DFT results

Cs2KYNb2O8 [P3m1] was studied in r2SCAN+D3(BJ), where its static dielectric constant equals 10.3.

Zn3CdSTe3 [Cm] was studied in DFT (PBEsol) (remark: doubtful), where its static dielectric constant equals 11.5.

PbGaAlO4 [P4/nbm] was studied in DFT (PBEsol), where its static dielectric constant equals 31.7.

Within DFT (r2SCAN), Ge2N2O [Cmc21] (+3% uniaxial strain along [010], other dimensions held) is found to have a static dielectric constant of 7.2.

FrGaO2 [I-42d] was studied in DFT (PBEsol), where its static dielectric constant equals 13.8.

Within DFT (PBEsol), YMoN3 [Ama2] (+1.5% (010) biaxial strain) (remark: doubtful) is found to have a static dielectric constant of 30.2.

CaBi2S2O2 [Cm] was studied in DFT (PBEsol) (remark: doubtful), where its static dielectric constant equals 28.2.

Within DFT (PBEsol), In2SnSe5 [P1] (remark: doubtful) is found to have a static dielectric constant of 13.2.

Within DFT (PBEsol), ordered Ga0.5Al0.5N [Cm] (+0.75% uniaxial deformation along [100]) is found to have a static dielectric constant of 9.6.

AlGaTe5 [I-4] was studied in DFT (PBEsol), where its static dielectric constant equals 23.1.

Within DFT (PBEsol), SrCaZnAs2 [Cmc2_1] (remark: doubtful) is found to have a static dielectric constant of 18.1.

NaAgLiRhH6 [F-43m] was studied in r2SCAN+D3(BJ)-ATM, where its static dielectric constant equals 12.4.

RhAsSe [P213] (+1.5% biaxial strain in the (111) plane, other dimensions held) was studied in DFT (PBEsol), where its static dielectric constant equals 27.2.

Within DFT (PBEsol), Na3Cu2AuC6 [C2/m] (remark: doubtful) is found to have a static dielectric constant of 7.3.

Within DFT (r2SCAN), Mg2ZnO3 [P-3m1] is found to have a static dielectric constant of 13.5.

SrCd2PbTeSe3 [Pm] was studied in DFT (PBEsol), where its static dielectric constant equals 15.2.